First-principles data

[MACE-MPA-0 (machine-learned potential)] V4Cr (R-3m), +0.75% [11-20]/[0001] shear strain: lowest ω_opt(Γ) (< 0 if imaginary) = 213.2 cm⁻¹
[GGA-PBEsol] LaYIrPd (F-43m) (remark: without LO-TO splitting): ω_max(Γ) = 153 cm⁻¹